Calculated properties

| Crystal | Method | Remark | Result |
|---|---|---|---|
| niobium atom replacing molybdenum in a free-standing 2H-MoSe₂ monolayer | rev-vdW-DF2 | a lower bound, as the guest's own compounds aren't counted; not checked against measurements | formation energy of the neutral defect, Mo-rich, relative to body-centred cubic Nb -0.37 eV; formation energy of the neutral defect, Se-rich, relative to body-centred cubic Nb -2.21 eV |
| C substitutional at the Se site of freestanding single-layer 1T-HfSe₂ | rev-vdW-DF2 | depends on the cell's size; a carrier spreads over the cell; not checked against measurements | formation energy when neutral (from graphite and solid Se) 3.70 eV |
| Mg on W's site in free-standing monolayer 2H-WSe2 | rev-vdW-DF2 | not checked against measurements | formation energy of the neutral defect relative to bulk hcp Mg and bulk bcc W 2.44 eV |
| adatom of O on free-standing monolayer MoS2 (2H) under 2% biaxial compression | r2SCAN+rVV10 | not checked against measurements | defect formation energy in the neutral charge state, with the chemical potential set by O₂ gas -0.54 eV |
| fluorine atom replacing sulfur in a free-standing 2H-WS₂ monolayer | rev-vdW-DF2 | not checked against measurements | formation energy in the neutral charge state with gas-phase F₂ and α-S as references -0.06 eV |
| Bi substitutional at the S site of freestanding single-layer 1T-HfS₂ | hybrid DFT (HSE06) | a lower bound, as the guest's own compounds aren't counted; not checked against measurements | ΔHf(q = 0), Hf-rich, Bi referenced to its elemental solid 1.02 eV; ΔHf(q = 0), S-rich, Bi referenced to its elemental solid 3.68 eV |
| Mn on Mo's site beside a vacancy of Te in free-standing monolayer 2H-MoTe2 | r2SCAN+rVV10 | a lower bound, as the guest's own compounds aren't counted; not checked against measurements | zero-charge defect formation energy, molybdenum-rich growth conditions, α phase of manganese as reference 2.24 eV; zero-charge defect formation energy, tellurium-rich growth conditions, α phase of manganese as reference 1.91 eV |
| O on N's site in free-standing monolayer h-BN | r2SCAN+rVV10 | not checked against measurements | formation energy when neutral (from O2 gas and N2 gas) 1.39 eV |